{"compound": "KBPO4F", "space_group": "No. 9", "method": "r2SCAN meta-GGA", "formation energy [eV/atom]": -2.67}
{"compound": "Sr2GdRuO6", "space_group": "No. 14", "method": "r2SCAN meta-GGA", "formation energy [eV/atom]": -2.68}
{"compound": "AgNiAlF6", "space_group": "No. 163", "method": "r2SCAN+U", "formation energy [eV/atom]": -2.73}
{"compound": "BeGeAsP", "space_group": "Cc", "method": "r2SCAN meta-GGA", "formation energy [eV/atom]": -0.29}
{"compound": "La5Ge2C2", "space_group": "No. 55", "method": "r2SCAN meta-GGA", "formation energy [eV/atom]": -0.66}
{"compound": "K4I2O9", "space_group": "P63/mmc", "method": "r2SCAN meta-GGA", "formation energy [eV/atom]": -1.10}
{"compound": "Sb8Se3", "space_group": "No. 166", "method": "r2SCAN+rVV10", "formation energy [eV/atom]": -0.11}
{"compound": "AlB2-type YB2", "space_group": "P6/mmm", "method": "r2SCAN meta-GGA", "formation energy [eV/atom]": -0.63}
{"compound": "Cd4OF6", "space_group": "No. 137", "method": "r2SCAN meta-GGA", "formation energy [eV/atom]": -2.27}
{"compound": "BaAlF5", "space_group": "No. 19", "method": "r2SCAN meta-GGA", "formation energy [eV/atom]": -4.07}
{"compound": "Ni3Si", "space_group": "No. 221", "method": "r2SCAN meta-GGA", "formation energy [eV/atom]": -0.44, "measured": "formation enthalpy = -149 kJ/mol (298 K)"}
{"compound": "In4GeS3", "space_group": "No. 139", "method": "r2SCAN meta-GGA", "formation energy [eV/atom]": -0.44}
{"compound": "Cs2SnI4Br2", "space_group": "No. 12", "method": "r2SCAN+rVV10", "formation energy [eV/atom]": -1.20}
{"compound": "LaCuSeS", "space_group": "P21/c", "method": "r2SCAN meta-GGA", "formation energy [eV/atom]": -1.64}
{"compound": "Ba2N", "space_group": "No. 166", "method": "r2SCAN+rVV10", "formation energy [eV/atom]": -0.64}
{"compound": "EuZn2As2", "space_group": "No. 164", "method": "r2SCAN meta-GGA", "formation energy [eV/atom]": -0.82}
{"compound": "HgZnSe2", "space_group": "No. 122", "method": "r2SCAN+rVV10", "formation energy [eV/atom]": -0.52}
{"compound": "Ba3Ru2O7", "space_group": "No. 139", "method": "r2SCAN meta-GGA", "formation energy [eV/atom]": -2.19}
{"compound": "Ag2ZrTeO6", "space_group": "R-3", "method": "r2SCAN meta-GGA", "formation energy [eV/atom]": -1.60}
{"compound": "SrBr2·H2O", "space_group": "Pnma", "method": "r2SCAN meta-GGA", "formation energy [eV/atom]": -1.77, "measured": "formation enthalpy = -246.2 kcal/mol for SrBr2(H2O)1 (single crystal, 298 K)"}
{"compound": "Sr7CaPt2O12", "space_group": "No. 155", "method": "r2SCAN meta-GGA", "formation energy [eV/atom]": -2.52}
{"compound": "MoPd4", "space_group": "No. 87", "method": "r2SCAN meta-GGA", "formation energy [eV/atom]": -0.08}
{"compound": "double perovskite Ca3ReO6", "method": "r2SCAN meta-GGA", "formation energy [eV/atom]": -2.75}
{"compound": "KZn(BH4)3", "space_group": "No. 146", "method": "r2SCAN meta-GGA", "formation energy [eV/atom]": -0.20}